First-principles data

[PET-OMAD-S (machine-learned potential)] orthorhombic Li3Lu2ScPt3Ge3 [Imm2]: V/N = 15.9 Å³ per atom
[r2SCAN+SOC] HfPdCuIn [Imm2]: V/N = 16.8 Å³ per atom
[HSE] rhombohedral CdInGaSiO6 [R3]: V/N = 10.7 Å³ per atom
[HSE06+D3] rhombohedral SiNH6F [R3m]: V/N = 10.2 Å³ per atom
[HSE06+D3(BJ)] PN2Br5 [P1]: V/N = 30.5 Å³ per atom
[GGA-PBEsol] orthorhombic Ta7Cr [Cmmm]: V/N = 16.9 Å³ per atom
[MACE-MPA-0 (machine-learned potential)] tetragonal Ba2V2Se2OF2 [I4/mmm] (remark: not the ground state): V/N = 20.4 Å³ per atom
[r²SCAN] cubic Ce3FeN [Pm-3m] (remark: not the ground state; doubtful): V/N = 23.2 Å³ per atom